Within LAK on r2SCAN geometries, an O atom (bonded to 3 In; 3.18 Å from the defect) at interstitial H (charge -1; as a hydroxyl; nearest metals Zn at 2.5 Å, In at 2.7 Å, In at 2.7 Å, Zn at 3.1 Å and In at 3.3 Å) in amorphous InGaZnO$_{4}$ with a low mass density of 5.24 g cm⁻³ (remark: such values missed their lab check; a learned potential made the glass; it may ionize in a larger cell; metals trap two of the electrons, and in HSE06 such forms are almost never as stable as charge +1; includes a lasting rearrangement of the glass) is found to have an electric quadrupole coupling constant C_Q of the O-17 nucleus of 4.74 MHz.